Computed values

CaZr4N5 (space group I4/m)
functional: DFT (r2SCAN)
formation energy per atom: -1.86 eV/atom